{"compound": "Hg₂TlNaF₆", "space_group": "R3", "method": "r2SCAN+rVV10", "volume [Å³/atom]": 14.2}
{"compound": "VNa₄O₄F", "space_group": "P2₁", "method": "r²SCAN", "volume [Å³/atom]": 14.9}